{"compound": "Σ11 (332)[1-10] symmetric tilt grain boundary in rock-salt TiN", "method": "r2SCAN", "r_max of interstitial sites (site centre to nearest nucleus) [Å]": 2.11}
{"compound": "first transition state in the aqueous cleavage of the Si-N bond of Si(OH)3-NHSiH3 (a cluster model of silicon nitride) by F⁻", "system": "1 further explicit water, etchant at 1 mol/L, associative path; at this point: Si-F forms", "method": "ωB97M-V/SMD//B3LYP-D4", "Wiberg bond order (WBO) of the silicon–nitrogen bond to the leaving group": 0.76, "IAO-derived charge of the silicon center [e]": 1.87, "IAO charge on the leaving N [e]": -1.20, "Si-F WBO (bond being formed)": 0.17}